According to r2SCAN+SOC, Pt₄CuSn (C2/m) has a density of states within about 0.2 eV of the Fermi energy of 0.491 states/eV per atom.

According to PET-OMat-S (machine-learned potential), the (010) facet of CrIrNi (P2₁/m) (10.4 Å thick film) has a γ_surf of 2.45 J/m².

According to hybrid DFT (HSE06), SrPbSSe (R3m) has a cell parameter a of 4.326 Å, a lattice constant c of 21.27 Å, a crystallographic density D_x of 5.867 g/cc, an average nearest-neighbor distance of 3.031 Å and a mean bond length at the Se site for 6-fold coordination of 3.100 Å.

According to hybrid DFT (HSE06), the (010) facet of Zn₃Se₂Te (Cc) (6.1 Å thick film) has a calculated electronic band gap of 2.89 eV.

According to rev-vdW-DF2, ReWCr₁₀ (P-1) (remark: doubtful: it includes the strain energy of another functional's geometry) has a ΔH_f of 0.04 eV atom⁻¹.

According to DFT-PBEsol, Hf substituting for Sc in ScGe2 (C2/c) (1 in 10) has a density of states within about 0.4 eV of the Fermi energy of 0.372 states/eV per atom.

According to DFT (r2SCAN), Ra₂ScSbO₆ (Fm-3m) has a volume of 14.5 A^3/atom.

According to DFT-PBEsol, the (11-20) surface of RuAgCu2 (P3m1) (8.0 Å film) has a work function of 4.42 eV.

According to hybrid DFT (HSE06), CaPd₄Al₆ (P-6m2) has a density of states within about 0.4 eV of the Fermi energy of 0.286 states/eV per atom.

At the DFT-PBEsol level, Sc₆IrAg₅ (Cmmm) shows a B_0 of 101 GPa.

According to r2SCAN+SOC, the (100) facet of WPtAu (P4/nmm) (4.2 Å thick film) has a γ_surf of 2.27 J/m².

At the DFT (r2SCAN) level, MnGa2S2Se2 (P1) shows a cell parameter a of 5.567 Å, a lattice parameter b of 5.598 Å and a lattice constant c of 6.543 Å.

According to DFT-PBEsol, Cu substituting for Ta in M-type GdTaO4 (C2/c) (1 in 4) has a cell parameter a of 6.900 Å, a lattice parameter b of 10.97 Å, a lattice constant c of 5.004 Å, a mean dopant-site bond length (CN = 4) of 1.907 Å and a relative change in mean atomic volume of -1.390 %.

At the DFT (r2SCAN) level, a Ni_Pt center (site 2 of 3) in FePt₅ (C2/m) (substitution level 1/40) (remark: doubtful) shows a ΔE_sub of 0.10 eV.

At the DFT (r2SCAN) level, Ta₃Ru (P4/mmm) shows a volume of 16.9 A^3/atom.

At the DFT (r2SCAN) level, Pd9Au2Zn (P4/mmm) shows a cell parameter a of 3.932 Å and a lattice constant c of 11.79 Å.